## cubic Ta3In (Pm-3n)
SCAN+rVV10 results
atomic volume: 18 Å3/atom